{"compound": "ZnTe", "space_group": "F-43m", "system": "-1.6% uniaxial strain along [001]", "method": "RPBE", "elastic strain energy [meV atom⁻¹]": 0.954, "uniaxial stress σ (positive in tension) [GPa]": -0.604}
{"compound": "SnHfO4", "space_group": "Cmmm, orthorhombic", "system": "+1% strain applied along the [100] axis", "method": "DFT-PBE", "elastic strain energy [meV atom⁻¹]": 1.114, "uniaxial stress σ (positive in tension) [GPa]": 3.102}
{"compound": "ordered Mg0.5Zn0.5O", "space_group": "P-6m2, hexagonal", "system": "-0.8% strain applied along the [0001] axis", "method": "rigid-ion Morse (force field)", "elastic strain energy [meV atom⁻¹]": 0.486, "uniaxial stress σ (positive in tension) [GPa]": -1.798}
{"compound": "ordered Zr0.25Ti0.75O2", "space_group": "Cm, monoclinic", "system": "+1.6% biaxial strain parallel to (100)", "method": "GFN1-xTB (tight binding)", "elastic strain energy [meV atom⁻¹]": 3.060, "mean biaxial stress (tension positive) [GPa]": 2.632}
{"compound": "BiRu3Hf3As2", "space_group": "P3, trigonal", "system": "+4.5% biaxial strain parallel to (0001)", "method": "MACE-MPA-0 (machine-learned potential)", "elastic strain energy [meV atom⁻¹]": 35.55, "mean biaxial stress (tension positive) [GPa]": 6.460}
{"compound": "cubic aluminum nitride", "space_group": "F-43m, cubic", "system": "+1.6% strain applied along the [111] axis", "method": "MEAM (force field)", "elastic strain energy [meV atom⁻¹]": 2.153, "uniaxial stress σ (positive in tension) [GPa]": 4.197}
{"compound": "AlGa2AsSb2", "space_group": "P3m1, trigonal", "system": "+0.5% biaxial strain parallel to (0001)", "method": "SevenNet-l3i5 (machine-learned potential)", "elastic strain energy [meV atom⁻¹]": 0.341, "mean biaxial stress (tension positive) [GPa]": 0.383}
{"compound": "Ag2W3", "space_group": "Fmmm, orthorhombic", "system": "(100)-plane biaxial strain: +2.4%, cell clamped out of plane", "method": "EAM (force field)", "elastic strain energy [meV atom⁻¹]": 20.80, "mean biaxial stress (tension positive) [GPa]": 7.596}
{"compound": "lithium hexafluoroarsenate", "space_group": "R-3, rhombohedral", "system": "-3% strain applied along the [11-20] axis", "method": "DFT-PBEsol", "elastic strain energy [meV atom⁻¹]": 1.232, "uniaxial stress σ (positive in tension) [GPa]": -0.933}
{"compound": "CuPt-ordered InP0.5As0.5", "system": "-2% biaxial strain parallel to (0001)", "method": "GFN1-xTB (tight binding)", "elastic strain energy [meV atom⁻¹]": 6.914, "mean biaxial stress (tension positive) [GPa]": -2.043}
{"compound": "GaBP2", "space_group": "R3m, rhombohedral", "system": "+0.5% strain applied along the [0001] axis", "method": "DFT-PBEsol", "elastic strain energy [meV atom⁻¹]": 0.316, "uniaxial stress σ (positive in tension) [GPa]": 1.322}
{"compound": "β-tridymite silica", "space_group": "P63/mmc, hexagonal", "system": "-3% strain along [1-100], no Poisson relaxation", "method": "DFT-PBEsol", "elastic strain energy [meV atom⁻¹]": 11.07, "uniaxial stress σ (positive in tension) [GPa]": -6.985}
{"compound": "Au3Pd", "space_group": "I4/mmm, tetragonal", "system": "+1.5% strain applied along the [001] axis", "method": "PET-OMat-S (machine-learned potential)", "elastic strain energy [meV atom⁻¹]": 0.421, "uniaxial stress σ (positive in tension) [GPa]": 0.534}
{"compound": "SnTiSr2O6", "space_group": "I4/m, tetragonal", "system": "+2.4% biaxial strain parallel to (001)", "method": "MACE-MPA-0 (machine-learned potential)", "elastic strain energy [meV atom⁻¹]": 11.96, "mean biaxial stress (tension positive) [GPa]": 5.963}
{"compound": "MgCa3LiB3N6", "space_group": "R-3m, rhombohedral", "system": "+1.2% biaxial strain parallel to (0001)", "method": "BLYP", "elastic strain energy [meV atom⁻¹]": 2.216, "mean biaxial stress (tension positive) [GPa]": 2.235}
{"compound": "ordered SnZr0.5Ti0.5O3", "space_group": "Pmm2, orthorhombic", "system": "+3% strain applied along the [010] axis", "method": "MACE-MPA-0 (machine-learned potential)", "elastic strain energy [meV atom⁻¹]": 2.851, "uniaxial stress σ (positive in tension) [GPa]": 2.034}